Task: estimate the RPA@r2SCAN result for Ti₅Pb (Cmmm, no. 65).
Answer: formation energy -0.08 eV/atom

Task: estimate the N12 result for D022 VNi₃.
Answer: formation energy -0.22 eV/atom

Task: estimate the MS1 result for In₂GaBSb₄ (I4̄2m, no. 121).
Answer: formation energy 0.10 eV/atom

Task: estimate the BEEF-vdW result for AgFe2GaTe4 (P1) (remark: not the ground state; doubtful: it includes the strain energy of another functional's geometry).
Answer: formation energy 0.04 eV/atom

Task: estimate the MACE-MPA-0 (machine-learned potential) result for RbAs4N3O6 (P6/mmm) (remark: doubtful: it includes the strain energy of another functional's geometry).
Answer: formation energy -1.04 eV/atom

Task: estimate the DFT (PBEsol) result for Pt₂Cu₂Zn (R3̄m, no. 166).
Answer: formation energy -0.10 eV/atom

Q: What does DFT (r2SCAN) give for CuAlW₂O₈ (P3̄m1, no. 164)?
A: The formation energy is -2.19 eV/atom.

Q: What does SOGGA give for Zr3Ni4Ge4 (Immm) (remark: doubtful: it includes the strain energy of another functional's geometry)?
A: The formation energy is -0.84 eV/atom.

Q: What does DFT (r2SCAN) give for Ca2Mg2SiGe (Cm)?
A: The formation energy is -0.58 eV/atom.

Task: estimate the RPA@r2SCAN result for NaScTe₂ (R3̄m, no. 166) (remark: doubtful: it includes the strain energy of another functional's geometry).
Answer: formation energy -1.41 eV/atom

Q: What does DFT (PBEsol) give for TiW₂AlC₂ (P6₃/mmc, no. 194)?
A: The formation energy is -0.45 eV/atom.

Task: estimate the AM05 result for ZrTi₅C₄ (P3m1, no. 156) (remark: doubtful: it includes the strain energy of another functional's geometry).
Answer: formation energy -0.70 eV/atom

Q: What does PET-MAD-S 1.6 (machine-learned potential) give for Cu2LaYS4 (I-4m2)?
A: The formation energy is -1.45 eV/atom.

Task: estimate the MACE-MPA-0 (machine-learned potential) result for DySH (P6̄m2, no. 187).
Answer: formation energy -1.58 eV/atom

Task: estimate the DFT-LDA result for Mg₃Y₃PtCu₂ (P6̄2m, no. 189).
Answer: formation energy -0.42 eV/atom

Q: What does rMS-RPBEl give for HfTa2AlC4 (P1) (P1 order with 50% unlike pairs) (remark: doubtful: it includes the strain energy of another functional's geometry)?
A: The formation energy is -0.48 eV/atom.